Computed values

## Pb$_2$GeSiO$_8$ [C2/m]
SevenNet-l3i5 (machine-learned potential) results
bulk modulus: 147 GPa